## CuSnVS₄ (space group Imma, orthorhombic)
DFT-r2SCAN results
C11: 133 GPa
C12: 49.9 GPa
C13: 54.5 GPa
C22: 149 GPa
C23: 73.3 GPa
C33: 139 GPa

## Mg₆Rh₂Cu (space group P3̄m1, trigonal)
DFT-r2SCAN results
plasma energy ħω_p: 5.42 eV
vF,rms: 6.23 ×10⁵ m/s
ρ0 × λ: 11.4 ×10⁻¹⁶ Ω m²
plasma frequency along the direction where it is lowest: 5.08 eV
largest principal plasma frequency: 5.57 eV
ρ × λ (best axis): 11.0 ×10⁻¹⁶ Ω m²

## Fr3Cl2F (space group P-3m1)
r²SCAN+rVV10 shifted to the HSE06 gap results
refractive index for 589 nm light polarised normal to the c axis: 1.65
nc(589 nm): 1.66

## Eu₃Cu₂Zn₂P₄ (space group P3̄m1, trigonal)
DFT-r2SCAN results
avg. Bader vol. (Eu): 19.2 Å^3
avg. Bader vol. (Cu): 15.4 Å^3
avg. Bader vol. (Zn): 14.1 Å^3
avg. Bader vol. (P): 24.5 Å^3

## Y6AlTe3Se2 (space group C2/m)
r²SCAN+rVV10 results
mean Bader effective charge QB of Y: 1.62 e
mean Bader effective charge QB of Al: -1.99 e
mean Bader effective charge QB of Te: -1.47 e
mean Bader effective charge QB of Se: -1.67 e

## Th₂Se₅ (space group Pbcn, orthorhombic)
DFT-r2SCAN results
Se–Se nearest-neighbor distance: 2.49 Å
minimum thorium–selenium bond distance d_min: 3.02 Å

## HgInCl (space group I4/mmm, tetragonal)
r²SCAN+rVV10 results
plasma energy ħω_p: 2.41 eV
vF,rms: 9.52 ×10⁵ m/s
ρ0 × λ: 86.3 ×10⁻¹⁶ Ω m²
plasma frequency along the direction where it is lowest: 0.91 eV
largest principal plasma frequency: 2.88 eV
ρ × λ (best axis): 62.6 ×10⁻¹⁶ Ω m²

## ScPdAu₄ (space group C2/m, monoclinic)
DFT-r2SCAN results
small-sphere absorption in water over the 400–700 nm range: 15 μm²/μm³
small-sphere absorption in water over the 700–1350 nm range: 5.4 μm²/μm³

## Mg2InVO6 (space group R3)
DFT-r2SCAN results
number of 2p electrons per oxygen atom in filled states: 5.1
oxygen 2p band centre (filled states only, valence band top at zero): -2.27 eV

## Sc₆Ru₂Bi (space group Immm, orthorhombic)
DFT-r2SCAN results
reflection dip wavelength λ_dip: 460 nm
minimum reflectance of the dip: 48 %

## Rb₃Cd₂FeCl₉ (space group C2/m, monoclinic)
r²SCAN+U+rVV10 results
electron mass 11° off the ab-plane normal: 0.33 mₑ
electron effective mass perpendicular to that direction: 0.31 mₑ

## MgAg3Zn4 (space group Immm)
DFT-r2SCAN results
perceptual lightness L*: 89
CIELAB red-green coordinate a*: 3
yellowness (b*): -1
CIELAB chroma C*: 3